Simulation summary

## O₃ on the clean Ta-terminated (0001) surface of θ-TaN, coverage 1.12 per nm², reacted: split into 3 × O (on Ta), 2 O-O bonds opened
vdW-DF2 results
remark: the surface is metastable, as it has a lower form
minimum O-Ta distance between adsorbate O and surface Ta: 2.04 angstrom